First-principles data

r2SCAN+rVV10 run on CeOBr2 in P21/m finished: average electron effective mass = 29.00 m_0
r²SCAN run on Zn5Ga7 intermetallic in C2/m finished: intensity reflection coefficient at 450 nm = 91 %, intensity reflection coefficient at 550 nm = 90 %, intensity reflection coefficient at 633 nm = 90 %, intensity reflection coefficient at 650 nm = 90 %
r2SCAN+rVV10 run on C7H10N6O8S in P-1 finished: energy above the ground-state hull = 467 meV atom⁻¹, cohesive energy = 4.40 eV per atom, mass density = 1.86 g/cm3
r²SCAN run on VCrIr6 intermetallic in P-6m2 finished: V 3d partial density of states at the Fermi level per eV per V atom = 0.46, Cr 3d partial density of states at the Fermi level per eV per Cr atom = 0.90, Ir 5d partial density of states at the Fermi level per eV per Ir atom = 0.48
r2SCAN+rVV10 run on ordered Sn0.25Ge0.75Se in Pmn21 finished: energy above the ground-state hull = 136 meV atom⁻¹, cohesive energy = 3.47 eV per atom, mass density = 4.46 g/cm3, spin-orbit-corrected formation energy per atom = -0.161 eV per atom
r2SCAN+rVV10 run on C13H7Cl3O2 in P-1 finished: shear modulus = 4.2 GPa, Young modulus = 11.0 GPa, Poisson's ratio (μ) = 0.32, mass density = 1.66 g/cm3, bulk modulus (K) = 9.1 GPa, elastic anisotropy (universal index) = 4.4
r2SCAN+rVV10 run on strontium silver telluride SrAg2Te2 in C2/c finished: mean atomic volume = 30 A^3/atom
r²SCAN run on ordered Ge0.4375Si0.5625 in P1 finished: r²SCAN energy gap without spin-orbit interaction = 0.69 eV